Simulation summary

DFT-LDA run on CoPd [R-3m], (11-20) surface, 5.4 Å film (remark: doubtful: it includes the strain energy of another functional's geometry) finished: surface energy = 2.46 J/m2
GGA-PBE run on MoNiSi [F-43m], (110) surface, 9.9 Å film finished: surface energy = 1.74 J/m2
DFT-LDA run on orthorhombic MgGeN2 [Pna21], (010) surface, 6.7 Å film (remark: doubtful: it includes the strain energy of another functional's geometry) finished: surface energy = 1.94 J/m2
DFT-LDA run on RuIr [P4/mmm], (110) surface, 7.7 Å film (remark: doubtful: it includes the strain energy of another functional's geometry) finished: surface energy = 3.86 J/m2
MACE-MPA-0 (machine-learned potential) run on orthorhombic ordered Hf0.5Ti0.5N(010) [Pmmn, No. 59], 8.8 Å thin film finished: surface energy = 1.30 J/m2
DFT-LDA run on ε-Au3In(100), 4.7 Å thin film finished: surface energy = 0.92 J/m2
PET-OMAD-S (machine-learned potential) run on GaAlN2 [Pmn21], (100) surface, 6.3 Å film finished: surface energy = 2.06 J/m2
PET-MAD-S 1.6 (machine-learned potential) run on Zn2GeS4 [I-42m], (101) surface, 9.3 Å film finished: surface energy = 0.37 J/m2